Calculated properties

| crystal | space group | system | measured | functional | result |
|---|---|---|---|---|---|
| In3PAs2 | Imm2 | - | - | DFT-PBE | lowest ω_opt(Γ) (< 0 if imaginary) 52.97 1/cm |
| InGaAsSb | Pmm2, orthorhombic | +3% biaxial strain in the (001) plane | - | PBEsol+D3(BJ) | lowest ω_opt(Γ) (< 0 if imaginary) 45.24 1/cm |
| IrPdGe | P4/nmm, tetragonal | - | - | SevenNet-0 (machine-learned potential) | lowest ω_opt(Γ) (< 0 if imaginary) 50.00 1/cm |
| ZnGeN2 | R3m | +1.6% biaxial strain in the (0001) plane | - | PET-MAD-S 1.6 (machine-learned potential) | lowest ω_opt(Γ) (< 0 if imaginary) 133.2 1/cm |
| CuZn6O7 | Imm2, orthorhombic | - | - | MACE-MPA-0 (machine-learned potential) | lowest ω_opt(Γ) (< 0 if imaginary) 47.08 1/cm |
| Ta2O5 | Cmmm, orthorhombic | - | - | DFT-PBE | lowest ω_opt(Γ) (< 0 if imaginary) -33.06 1/cm |
| ZnSiN2 | R3m | -0.8% biaxial strain in the (0001) plane | - | PET-OMAD-S (machine-learned potential) | lowest ω_opt(Γ) (< 0 if imaginary) 162.6 1/cm |
| TiSiC2 | R3m, rhombohedral | +2% uniaxial strain along [0001] | - | DFT-PBE | lowest ω_opt(Γ) (< 0 if imaginary) 167.5 1/cm |
| SrC2 | C2/c, monoclinic | on the lattice of CaC2 | - | DFT-PBEsol | lowest ω_opt(Γ) (< 0 if imaginary) 77.64 1/cm |
| marcasite-type FeP2 | Pnnm | +1.5% biaxial strain in the (001) plane | - | MACE-MPA-0 (machine-learned potential) | lowest ω_opt(Γ) (< 0 if imaginary) 202.3 1/cm |
| Ba2BiTaO6 | Pmm2, orthorhombic | +4.5% biaxial strain in the (100) plane, other dimensions held | - | DFT-PBE | lowest ω_opt(Γ) (< 0 if imaginary) -83.05 1/cm; mean high-frequency relative permittivity 4.345; n∞ (orientational average) 2.084 |
| Zr2AgNi | P4/mmm, tetragonal | - | - | PET-OMat-S (machine-learned potential) | lowest ω_opt(Γ) (< 0 if imaginary) 95.38 1/cm |
| SiGe | Amm2 | +2.4% biaxial strain in the (100) plane, other dimensions held | - | PET-MAD-S 1.6 (machine-learned potential) | lowest ω_opt(Γ) (< 0 if imaginary) 82.08 1/cm |
| HfNbCN | P4/mmm, tetragonal | +1.5% biaxial strain in the (001) plane | - | SevenNet-0 (machine-learned potential) | lowest ω_opt(Γ) (< 0 if imaginary) 83.39 1/cm |
| KLaO2 | R-3m, rhombohedral | - | - | DFT (LDA) | lowest ω_opt(Γ) (< 0 if imaginary) 95.10 1/cm |
| ZrNb3O8 | Pmm2, orthorhombic | - | - | SevenNet-0 (machine-learned potential) | lowest ω_opt(Γ) (< 0 if imaginary) 19.87 1/cm |
| Fe3Si | Fm-3m, cubic | - | - | PET-OMat-S (machine-learned potential) | lowest ω_opt(Γ) (< 0 if imaginary) 250.5 1/cm |
| fluorite-type CoSi2 | Fm-3m | -0.8% biaxial strain in the (001) plane | - | vdW-DF2 | lowest ω_opt(Γ) (< 0 if imaginary) 281.7 1/cm |
| SnSiO4 | P21 | - | - | MACE-MPA-0 (machine-learned potential) | lowest ω_opt(Γ) (< 0 if imaginary) 82.39 1/cm |
| Cd2AsBr | R3m, rhombohedral | - | - | PBE+D3 | lowest ω_opt(Γ) (< 0 if imaginary) 32.79 1/cm |
| L10 VIr | - | +1.5% biaxial strain in the (001) plane | - | DFT-r2SCAN | lowest ω_opt(Γ) (< 0 if imaginary) 166.9 1/cm |
| ordered Ge0.75Si0.25 | P-4m2, tetragonal | -1.5% uniaxial strain along [100] | - | PET-OMat-S (machine-learned potential) | lowest ω_opt(Γ) (< 0 if imaginary) 88.74 1/cm |
| In2AlAs3 | I-4m2, tetragonal | - | - | DFT-PBE | lowest ω_opt(Γ) (< 0 if imaginary) 51.07 1/cm |
| CuPtSb | F-43m, cubic | - | - | DFT-PBE | lowest ω_opt(Γ) (< 0 if imaginary) 127.0 1/cm |
| ordered Mg0.5Zn0.5Cl2 | P2/m, monoclinic | - | - | PBE+D3(BJ) | lowest ω_opt(Γ) (< 0 if imaginary) 90.17 1/cm; mean high-frequency relative permittivity 3.213; n∞ (orientational average) 1.793 |
| La2AlFeO6 | P4/mmm | - | - | PET-OMat-S (machine-learned potential) | lowest ω_opt(Γ) (< 0 if imaginary) 73.88 1/cm |
| MgTiO3 | P4mm, tetragonal | - | MgTiO3 (geikielite (hexagonal), R-3): refractive index = 2.19 (mean index) | AM05 | lowest ω_opt(Γ) (< 0 if imaginary) 93.43 1/cm; mean high-frequency relative permittivity 4.083; n∞ (orientational average) 2.021; ne − no -0.068 |
| WO3 | P4/nmm, tetragonal | -2% biaxial strain in the (001) plane | - | DFT-PBEsol | lowest ω_opt(Γ) (< 0 if imaginary) -128.6 1/cm |
| InGaPSb | Pmm2, orthorhombic | - | - | SevenNet-l3i5+D3(BJ) (machine-learned potential) | lowest ω_opt(Γ) (< 0 if imaginary) 73.11 1/cm |
| NiAs-type AlP | P63/mmc, hexagonal | -0.5% biaxial strain in the (0001) plane | - | DFT-r2SCAN | lowest ω_opt(Γ) (< 0 if imaginary) 184.5 1/cm |
| PbCdSeTe | R3m, rhombohedral | at 8 GPa | - | PET-OMat-S (machine-learned potential) | lowest ω_opt(Γ) (< 0 if imaginary) 76.63 1/cm |
| HfGeSi | F222, orthorhombic | - | - | PET-OMat-S (machine-learned potential) | lowest ω_opt(Γ) (< 0 if imaginary) 103.4 1/cm |